First-principles data

The band of the antisymmetric deformation of CH3 bonded to N (mixed with the antisymmetric deformation of CH3 bonded to C; 6 modes per cell) at the reacting site after the step N-H* + Hf(NEtMe)4 → N-Hf(NEtMe)3* + HNEtMe on NH2-functionalized (101) face of α-cristobalite SiO2 (4.9 groups/nm²) (1.6 nm² supercell) was studied in DFT-PBEsol (remark: such values missed their lab check in r2SCAN+rVV10; one of several forms of this termination; the product may have lower forms), where its intensity-weighted average harmonic wavenumber equals 1412 cm^-1.
Within HSE06 at r²SCAN's lattice, a platinum–hydrogen defect pair (Pt_Si–H_i) in silicon (Si) (charge 0, Cs symmetry, local vibrational mode: the 2nd highest of 3, a bend or wag of H across its bond to Pt) is found to have an ω_harm (64-site cell, 1 k-point) of 566 cm^-1.